With r2SCAN+rVV10, we obtain for WF6 adsorbed on the clean α-Al2O3(1-102) surface (molecular adsorption, coverage 0.82 nm⁻²) (remark: partly dissociated, with a bond stretched by over 18%; a bond of the surface opens) a shortest bond from adsorbate W to surface O of 1.96 Å, a shortest bond from adsorbate F to surface Al of 1.77 Å and a maximum change in W–F bond length upon adsorption of 0.375 Å.

Calculations on W(NtBu)2(NMe2)2 adsorbed on W(110), with half a layer of O in threefold hollows (2×1) (coverage 0.59 per nm², intact) with rev-vdW-DF2 yield a shortest bond from adsorbate W to surface O of 2.27 Å.